First-principles data

MACE-MPA-0 (machine-learned potential) predicts that a (11-20)-oriented HgZnSSe surface in R3m, rhombohedral (4.1 Å thick film) has a surface formation energy of 0.17 J m⁻². LAK gives a (11-20)-oriented Ge5SSe2Te2 surface in R3m, rhombohedral (8.0 Å thick film) an EA of 3.90 eV. PBE predicts that a sheet of SnSe2 has a lattice parameter a of 3.870 Å and a vertical height h between the lowest and highest atoms of 3.192 Å. PET-OMat-S (machine-learned potential) gives AlB3As4 in P-43m, cubic a mean atomic volume of 16.4 Å³ per atom. PBE gives a magnesium dopant on a lead site in Ti3Pb in P6_3/mmc, hexagonal (+1.2% equibiaxial strain parallel to (0001), Mg doping level 16.7%) an electronic DOS in a window of about ±0.4 eV centered on the Fermi energy of 1.265 states/eV per atom. r2SCAN gives Fe substituting for W (site 1 of 2) in W3MoSi8 in Cmmm (1 in 9) an electronic DOS in a window of about ±0.4 eV centered on the Fermi energy of 0.105 states/eV per atom, a spin polarisation near the Fermi level of 14.21 %, a net spin magnetic moment per cell of 2.023 μ_B and a highest spin moment of any atom of 1.950 μ_B. PET-OMat-S (machine-learned potential) predicts that PbSiC2 in P-4m2, tetragonal has a mean atomic volume of 14.1 Å³ per atom. PBEsol predicts that a (11-20)-oriented WTiC2 surface in R-3m, rhombohedral (4.6 Å thick film) has an electronic DOS in a window of about ±0.2 eV centered on the Fermi energy of 0.501 states/eV per atom.